[HSE06] substitutional N on the O site in an a-HfO2/a-SiO2 stack between TiN(001) electrodes with an excess of 1.7 O per nm², 9.2 Å from the electrode's outer plane at interface 2 (with the amorphous SiO2) and 1.6 Å from the boundary between the oxides, in the amorphous SiO2, at a site bonded to 2 Si, 8.6×10¹³ per cm² (remark: one site in one model; includes a wider rearrangement of the stack; a lone defect's would differ; not checked against measurements): formation energy with EF at the electrode Fermi level, relative to N2 and O2 molecules = 2.06 eV